Simulation summary

rhombohedral BeZnSe$_{2}$ in R3m, +3% uniaxial strain along [0001], other dimensions held | LC-ωPBE | calculated bandgap 7.9 eV
monoclinic TlCl$_{2}$Br in Cm, at 1.5 GPa | B1WC | calculated bandgap 2.9 eV
triclinic ScIn$_{2}$AuO$_{6}$ in P$\bar{1}$ | HSE06 | calculated bandgap 3.2 eV
TiIr2Cu in I4/mmm | TM | calculated bandgap 0.0 eV